First-principles data

- Sc2BrCl3 (C2/m, No. 12): r2SCAN+rVV10 3d orbital population per Sc atom (occupied states) 1.7, barycentre of the filled part of the Sc 3d band referenced to the valence band edge E_v -3.02 eV, 4p orbital population per Br atom (occupied states) 5.4, barycentre of the filled part of the Br 4p band referenced to the valence band edge E_v -5.04 eV, 3p orbital population per Cl atom (occupied states) 5.4, barycentre of the filled part of the Cl 3p band referenced to the valence band edge E_v -5.85 eV
- ScNi5 (P6/mmm): r²SCAN 3d orbital population per Sc atom (occupied states) 1.8, Sc 3d-band center vs. E_F (occupied states) -2.50 eV, 3d orbital population per Ni atom (occupied states) 8.8, Ni 3d-band center vs. E_F (occupied states) -2.09 eV
- Rb2MnBr6 (Fm-3m, No. 225): r2SCAN+U+rVV10 4p orbital population per Rb atom (occupied states) 6.0, barycentre of the filled part of the Rb 4p band referenced to the valence band edge E_v -9.29 eV, 3d orbital population per Mn atom (occupied states) 5.2, barycentre of the filled part of the Mn 3d band referenced to the valence band edge E_v -4.07 eV, 4p orbital population per Br atom (occupied states) 5.5, barycentre of the filled part of the Br 4p band referenced to the valence band edge E_v -1.65 eV
- Cs2LiInP2 (Ibam, No. 72): r2SCAN+rVV10 5p orbital population per Cs atom (occupied states) 5.9, barycentre of the filled part of the Cs 5p band referenced to the valence band edge E_v -9.49 eV, 5s orbital population per In atom (occupied states) 1.0, barycentre of the filled part of the In 5s band referenced to the valence band edge E_v -5.71 eV, 5p orbital population per In atom (occupied states) 1.8, 3p orbital population per P atom (occupied states) 4.4
- Eu4OI6 (P63mc, No. 186): r2SCAN+rVV10 5p orbital population per I atom (occupied states) 5.3, barycentre of the filled part of the I 5p band referenced to the valence band edge E_v -4.20 eV
- LaCoRhSi2 (I-4m2, No. 119): r²SCAN 4d orbital population per Rh atom (occupied states) 8.4, Rh 4d-band center vs. E_F (occupied states) -3.32 eV, 3p orbital population per Si atom (occupied states) 2.9, Si 3p-band center vs. E_F (occupied states) -3.41 eV
- MgGaAlF6 (P312, No. 149): r²SCAN 4s orbital population per Ga atom (occupied states) 1.9, barycentre of the filled part of the Ga 4s band referenced to the valence band edge E_v -1.13 eV, 4p orbital population per Ga atom (occupied states) 0.4, barycentre of the filled part of the Ga 4p band referenced to the valence band edge E_v -4.15 eV, 3p orbital population per Al atom (occupied states) 0.5, barycentre of the filled part of the Al 3p band referenced to the valence band edge E_v -5.09 eV
- Ta2NbGe6 (C222, No. 21): r²SCAN 5d orbital population per Ta atom (occupied states) 4.2, Ta 5d-band center vs. E_F (occupied states) -2.86 eV, 4d orbital population per Nb atom (occupied states) 4.5, Nb 4d-band center vs. E_F (occupied states) -2.76 eV, 4s orbital population per Ge atom (occupied states) 1.3, Ge 4s-band center vs. E_F (occupied states) -9.00 eV
- Th2Mn2Si2C (C2/m): r²SCAN 6d orbital population per Th atom (occupied states) 2.8, 5f orbital population per Th atom (occupied states) 0.5, Th 5f-band center vs. E_F (occupied states) -1.96 eV, 3d orbital population per Mn atom (occupied states) 5.6, Mn 3d-band center vs. E_F (occupied states) -2.79 eV, 3p orbital population per Si atom (occupied states) 3.0
- NaLiOsBr6 (P-31c, No. 163): r2SCAN+rVV10 5d orbital population per Os atom (occupied states) 6.3, barycentre of the filled part of the Os 5d band referenced to the valence band edge E_v -3.28 eV, 4p orbital population per Br atom (occupied states) 5.4, barycentre of the filled part of the Br 4p band referenced to the valence band edge E_v -2.83 eV
- Rh2TaGe (Cmcm): r²SCAN 4d orbital population per Rh atom (occupied states) 8.3, Rh 4d-band center vs. E_F (occupied states) -3.34 eV, 5d orbital population per Ta atom (occupied states) 3.7, Ta 5d-band center vs. E_F (occupied states) -3.31 eV, 4s orbital population per Ge atom (occupied states) 1.3, Ge 4s-band center vs. E_F (occupied states) -10.09 eV
- La11Cu4Si6 (C2/m, No. 12): r²SCAN 5d orbital population per La atom (occupied states) 2.2, La 5d-band center vs. E_F (occupied states) -1.77 eV, 4f orbital population per La atom (occupied states) 0.1, La 4f-band center vs. E_F (occupied states) -1.36 eV, 3d orbital population per Cu atom (occupied states) 9.6, Cu 3d-band center vs. E_F (occupied states) -3.37 eV
- Tl2AcNpSe4 (P2/m): r2SCAN+rVV10 6d orbital population per Np atom (occupied states) 1.9, 5f orbital population per Np atom (occupied states) 4.2, barycentre of the filled part of the Np 5f band referenced to the valence band edge E_v -0.68 eV, 4p orbital population per Se atom (occupied states) 4.5, barycentre of the filled part of the Se 4p band referenced to the valence band edge E_v -2.69 eV
- Rh6In5Ga (Cmmm, No. 65): r²SCAN 4d orbital population per Rh atom (occupied states) 8.5, Rh 4d-band center vs. E_F (occupied states) -2.71 eV, 5s orbital population per In atom (occupied states) 0.9, In 5s-band center vs. E_F (occupied states) -7.23 eV, 5p orbital population per In atom (occupied states) 2.0, In 5p-band center vs. E_F (occupied states) -4.43 eV
- Mg5InSn6 (Immm, No. 71): r²SCAN 5s orbital population per In atom (occupied states) 1.5, In 5s-band center vs. E_F (occupied states) -4.71 eV, 5p orbital population per In atom (occupied states) 2.0, In 5p-band center vs. E_F (occupied states) -4.24 eV, 5s orbital population per Sn atom (occupied states) 1.7, Sn 5s-band center vs. E_F (occupied states) -7.04 eV
- lead(II) zirconate (PbZrO3) (Amm2, No. 38): r²SCAN 6s orbital population per Pb atom (occupied states) 1.8, barycentre of the filled part of the Pb 6s band referenced to the valence band edge E_v -5.68 eV, 6p orbital population per Pb atom (occupied states) 0.9, barycentre of the filled part of the Pb 6p band referenced to the valence band edge E_v -2.87 eV, 4d orbital population per Zr atom (occupied states) 1.8, barycentre of the filled part of the Zr 4d band referenced to the valence band edge E_v -3.24 eV
- YAu2Zn2Ga2 (R-3m, No. 166): r²SCAN 4d orbital population per Y atom (occupied states) 2.1, Y 4d-band center vs. E_F (occupied states) -2.48 eV, 5d orbital population per Au atom (occupied states) 9.6, Au 5d-band center vs. E_F (occupied states) -5.20 eV, 3d orbital population per Zn atom (occupied states) 10, Zn 3d-band center vs. E_F (occupied states) -7.70 eV
- La3Ir7Zn2 (R-3m, No. 166): r²SCAN 3d orbital population per Zn atom (occupied states) 9.9, Zn 3d-band center vs. E_F (occupied states) -7.43 eV
- Y5CoZn4 (P4/mmm, No. 123): r²SCAN 4d orbital population per Y atom (occupied states) 2.5, Y 4d-band center vs. E_F (occupied states) -1.70 eV, 3d orbital population per Co atom (occupied states) 7.8, Co 3d-band center vs. E_F (occupied states) -1.85 eV, 3d orbital population per Zn atom (occupied states) 9.9, Zn 3d-band center vs. E_F (occupied states) -7.19 eV
- IrPtZn6 (Fmmm, No. 69): r²SCAN 5d orbital population per Ir atom (occupied states) 8.6, Ir 5d-band center vs. E_F (occupied states) -2.55 eV, 5d orbital population per Pt atom (occupied states) 9.3, Pt 5d-band center vs. E_F (occupied states) -3.65 eV, 3d orbital population per Zn atom (occupied states) 10, Zn 3d-band center vs. E_F (occupied states) -7.68 eV
- Bi12PtCl12 (P1, No. 1): r2SCAN+rVV10 6s orbital population per Bi atom (occupied states) 1.9, barycentre of the filled part of the Bi 6s band referenced to the valence band edge E_v -10.38 eV, 6p orbital population per Bi atom (occupied states) 2.6, 5d orbital population per Pt atom (occupied states) 8.9, barycentre of the filled part of the Pt 5d band referenced to the valence band edge E_v -3.58 eV, 3p orbital population per Cl atom (occupied states) 5.5
- Na3In2(PO4)3 (C2/c, No. 15): r²SCAN 2p orbital population per O atom (occupied states) 5.0, barycentre of the filled part of the O 2p band referenced to the valence band edge E_v -2.46 eV
- CoInPaS3 (Cmcm): r²SCAN 5f orbital population per Pa atom (occupied states) 1.7, Pa 5f-band center vs. E_F (occupied states) -1.85 eV, 3p orbital population per S atom (occupied states) 4.4, S 3p-band center vs. E_F (occupied states) -4.12 eV
- TlCoNbS3 (P21/m, No. 11): r²SCAN 3p orbital population per S atom (occupied states) 4.6, barycentre of the filled part of the S 3p band referenced to the valence band edge E_v -4.12 eV